{"compound": "intermetallic Ni5IrZn4", "space_group": "P4/mmm", "method": "DFT-r2SCAN", "bulk resistivity times mean free path along the axis where the product is largest [×10⁻¹⁶ Ω m²]": 11.7, "spin polarization of the current [%]": 22}
{"compound": "TiNbRu2", "space_group": "P4/mmm", "method": "DFT-r2SCAN", "L* (CIELAB colour)": 81, "a* value": 0.00, "CIE b*": -3, "colour coordinate C* (CIELAB)": 3}
{"compound": "calcium rhodium carbide (Ca2RhC2)", "space_group": "P-3m1", "method": "DFT-r2SCAN", "stiffness matrix element C11 [GPa]": 99.1, "stiffness matrix element C12 [GPa]": 47.0, "stiffness matrix element C13 [GPa]": 29.7, "stiffness matrix element C33 [GPa]": 376, "stiffness matrix element C44 [GPa]": 12.7, "stiffness matrix element C14 [GPa]": -6.6}
{"compound": "BaRu4As12 skutterudite", "method": "DFT-r2SCAN", "ε′(633 nm)": 21, "absorptive part ε_2 of the complex permittivity for 633 nm light": 4.6}